First-principles data

Calculations on GaGePt2Sr (100) in P4/nmm (4.3 Å film) with HSE06 yield an electron work function of 3.18 eV.
Calculations on AuMg2Sr (110) in Cmcm (12.3 Å film) with r²SCAN yield an electron work function of 3.44 eV.
Calculations on a (100) surface slab of AlMo (about 8 Å thick, with Pt for the outermost Al) with v2-sregTM yield an electron work function of 4.15 eV.
Calculations on GeIn2STe2 (110) in I4mm (11.8 Å film) with HSE06 (remark: doubtful) yield an electron work function of 4.15 eV.
With mBEEF, we obtain for the (101) surface of SrY4In5 in P4/mmm (11.1 Å film) an electron work function of 3.40 eV.
With r²SCAN, we obtain for Pd3Te2 (100) in Cmcm (7.8 Å film) an electron work function of 4.77 eV.
With r²SCAN, we obtain for N substituting for S (site 8 of 9) in a sheet of W2Mo3S9Se (5.56% N) (remark: doubtful) an electron work function of 5.57 eV.
Calculations on CoPt3 (100) in I4/mmm (5.7 Å film) with BEEF-vdW yield an electron work function of 5.44 eV.